Computed values

* ZrO2 in the polar orthorhombic Pca2_1 phase, clamped to the polar phase's (111) plane at +1% biaxial strain, in its own lowest orientation: r2SCAN+rVV10 effective coordination number of Zr 6.7, mean bond length of Zr 2.152 Å, effective coordination number of O 3.4, mean bond length of O 2.151 Å